First-principles data

Formula, Symmetry, System, Method, Average volume per atom [Å³/atom]
MgAuB4, P6/mmm, 1 + 1 superlattice, WC, 9.9